| crystal | space group | case | method | remark | result |
|---|---|---|---|---|---|
| CsGaS2-mC16 | - | +1.2% biaxial strain parallel to (001) | PET-OMAD-S (machine-learned potential) | - | strain energy per atom 0.654 meV per atom; mean in-plane stress (negative in compression) 0.284 GPa |
| CoAg2Cu | P2/m | +1.6% biaxial strain in the (010) plane, other dimensions held | MACE-MPA-0 (machine-learned potential) | - | strain energy per atom 5.723 meV per atom; mean in-plane stress (negative in compression) 3.654 GPa |
| tetragonal Co5 Fe9 Ni2 | P4/mmm, no. 123 | uniaxial strain ∥ [100]: -2.4% | PET-OMat-S (machine-learned potential) | - | strain energy per atom 1.724 meV per atom; tension-positive uniaxial stress -2.026 GPa |
| orthorhombic Al6 As3 P1 Sb2 | Pmm2, no. 25 | uniaxial strain ∥ [010]: +2.4% | DFT-LDA | - | strain energy per atom 4.018 meV per atom; tension-positive uniaxial stress 2.248 GPa |
| trigonal ordered TiSnS3.5Se0.5 | P3m1, no. 156 | uniaxial strain ∥ [1-100]: +1.2% | DFT-LDA | - | strain energy per atom 1.151 meV per atom; tension-positive uniaxial stress 1.556 GPa |
| monoclinic ordered Ge0.5Si0.5O2 | C2, no. 5 | under biaxial strain of +1.6% in the (001) plane, other dimensions fixed | SevenNet-l3i5 (machine-learned potential) | - | strain energy per atom 1.757 meV per atom; mean in-plane stress (negative in compression) 1.058 GPa |
| cubic trimagnesium diphosphide | Pn-3m, no. 224 | -0.75% biaxial strain parallel to (111) | SevenNet-0 (machine-learned potential) | - | strain energy per atom 0.894 meV per atom; mean in-plane stress (negative in compression) -0.866 GPa |
| monoclinic Cu2 In1 O4 Sc1 | C2/m, no. 12 | +2% biaxial strain parallel to (010) | DFT (PBEsol) | - | strain energy per atom 9.129 meV per atom; mean in-plane stress (negative in compression) 5.674 GPa |
| hexagonal tungsten monocarbide | P6_3mc, no. 186 | under biaxial strain of +2% in the (0001) plane, other dimensions fixed | DFT (r2SCAN) | doubtful | strain energy per atom 14.95 meV per atom |
| monoclinic Ag5 Au3 | Pm, no. 6 | uniaxial strain ∥ [100]: -1% | SevenNet-l3i5 (machine-learned potential) | - | strain energy per atom 0.349 meV per atom; tension-positive uniaxial stress -0.618 GPa |
| BaSrTi2O6 | Cm | +0.8% biaxial strain in the (010) plane | MACE-MPA-0 (machine-learned potential) | - | strain energy per atom 1.258 meV per atom; mean in-plane stress (negative in compression) 1.915 GPa |
| cubic sodium hydride | Fm-3m, no. 225 | +2% biaxial strain parallel to (001) | DFT-LDA | - | strain energy per atom 1.789 meV per atom; mean in-plane stress (negative in compression) 1.116 GPa |
| PbSiGe2 | P3m1 | -3% biaxial strain in the (11-20) plane | MACE-MPA-0 (machine-learned potential) | - | strain energy per atom 15.21 meV per atom; mean in-plane stress (negative in compression) -3.136 GPa |
| orthorhombic ordered W0.5Mo0.5N | Pmc2_1, no. 26 | +3% biaxial strain parallel to (100) | SevenNet-l3i5 (machine-learned potential) | - | strain energy per atom 36.94 meV per atom; mean in-plane stress (negative in compression) 19.15 GPa |
| anatase-type SnO2 | I41/amd | -3% biaxial strain in the (100) plane | DFT (PBEsol) | - | strain energy per atom 26.31 meV per atom; mean in-plane stress (negative in compression) -10.46 GPa |
| cubic Ba2 O6 Pb1 Zr1 | Fm-3m, no. 225 | -3% biaxial strain parallel to (001) | DFT (PBE) | - | strain energy per atom 25.82 meV per atom; mean in-plane stress (negative in compression) -9.232 GPa |
| monoclinic Ni3 Pd1 | C2/m, no. 12 | +2.4% strain along [001], no Poisson relaxation | MACE-MPA-0 (machine-learned potential) | - | strain energy per atom 5.301 meV per atom; tension-positive uniaxial stress 5.731 GPa |
| orthorhombic ordered In0.5Ga0.5P0.5As0.5 | Pmm2, no. 25 | -0.5% biaxial strain parallel to (100) | DFT (PBE) | - | strain energy per atom 0.521 meV per atom; mean in-plane stress (negative in compression) -0.656 GPa |
| monoclinic In6 Sn1 | C2/m, no. 12 | +1.5% biaxial strain parallel to (001) | DFT (PBEsol) | doubtful | strain energy per atom 1.715 meV per atom |
| trigonal Ge2 Sc2 Te5 | P-3m1, no. 164 | +3% strain along [1-100], no Poisson relaxation | LDA (VWN) | doubtful: it includes the strain energy of another functional's geometry | strain energy per atom 18.49 meV per atom |
| tetragonal ordered W0.75Mo0.25O3 | P4mm, no. 99 | -2% biaxial strain parallel to (001) | DFT (PBEsol) | doubtful | strain energy per atom 15.76 meV per atom |
| hexagonal zinc(II) selenide | - | +2% biaxial strain parallel to (0001) | DFT (PBE) | - | strain energy per atom 6.292 meV per atom; mean in-plane stress (negative in compression) 2.205 GPa |
| Ge2N2O | Cmc21 | -0.5% biaxial strain in the (001) plane | PET-MAD-S 1.6 (machine-learned potential) | - | strain energy per atom 0.375 meV per atom; mean in-plane stress (negative in compression) -0.907 GPa |
| trigonal Ag6 Au5 In3 | P3m1, no. 156 | -0.75% biaxial strain parallel to (0001) | PET-OMat-S (machine-learned potential) | - | strain energy per atom 0.482 meV per atom; mean in-plane stress (negative in compression) -0.585 GPa |